Calculated properties

Task: estimate the r²SCAN result for neutral carbon at an interstitial site (C_{i}) in FeIrB (Fdd2, no. 43) (supercell of 24 atoms).
Answer: largest displacement of a host atom 0.388 Å

Task: estimate the GGA-PBEsol result for a neutral aluminum interstitial (Al_{i}) in In3AlP4 (I-42m, no. 121) (supercell of 32 atoms).
Answer: largest displacement of a host atom 0.181 Å

Task: estimate the r²SCAN result for a neutral S interstitial in SrAc2S2H4 (I4/mmm) (45-atom cell).
Answer: largest displacement of a host atom 2.331 Å

Q: What does r²SCAN give for a neutral B interstitial in ScZrCu10 (Pmmm) (24-atom cell)?
A: The largest displacement of a host atom is 1.323 Å.

Task: estimate the r²SCAN result for a neutral molybdenum-site vacancy (V_{Mo}) (site 1 of 3) in Mo7Ag (P4/mmm, no. 123) (supercell of 32 atoms).
Answer: largest displacement of a host atom 0.200 Å

Q: What does r²SCAN give for a neutral ruthenium-on-vanadium antisite defect (Ru_{V}) in VRu3Si2 (P4/mmm, no. 123) (supercell of 24 atoms)?
A: The largest displacement of a host atom is 0.201 Å.

Task: estimate the r²SCAN result for neutral boron at an interstitial site (B_{i}) in Zr10Ga6C (P-31m, no. 162) (supercell of 34 atoms).
Answer: largest displacement of a host atom 0.089 Å

Q: What does r²SCAN give for neutral boron at an interstitial site (B_{i}) in YCu11Zn (P-1, no. 2) (supercell of 26 atoms)?
A: The largest displacement of a host atom is 0.169 Å.

Task: estimate the r²SCAN result for a neutral H interstitial in MgCrPd6 (P4/mmm) (32-atom cell).
Answer: largest displacement of a host atom 0.038 Å

Q: What does r²SCAN give for neutral carbon at an interstitial site (C_{i}) in VNi2Zn (P4/mmm, no. 123) (supercell of 32 atoms)?
A: The largest displacement of a host atom is 0.130 Å.

Q: What does r²SCAN give for a neutral nitrogen-site vacancy (V_{N}) in NaTaN2 (I-42d, no. 122) (supercell of 32 atoms)?
A: The largest displacement of a host atom is 0.301 Å.

Q: What does HSE give for neutral hydrogen at an interstitial site (H_{i}) in Al4N3P (Cmc21, no. 36) (supercell of 48 atoms)?
A: The largest displacement of a host atom is 0.117 Å.

Q: What does r²SCAN give for a neutral phosphorus interstitial (P_{i}) in GaAl5P3As3 (Pm, no. 6) (supercell of 24 atoms)?
A: The largest displacement of a host atom is 1.082 Å.

Task: estimate the r²SCAN result for a neutral O interstitial in Sn3SiO8 (Immm) (36-atom cell).
Answer: largest displacement of a host atom 0.794 Å

Q: What does r²SCAN give for neutral hydrogen at an interstitial site (H_{i}) in Sc6Sn2O (P-3m1, no. 164) (supercell of 27 atoms)?
A: The largest displacement of a host atom is 0.008 Å.

Task: estimate the HSE result for neutral hydrogen at an interstitial site (H_{i}) in alpha-PbO2-type MnF2 (supercell of 24 atoms).
Answer: largest displacement of a host atom 0.423 Å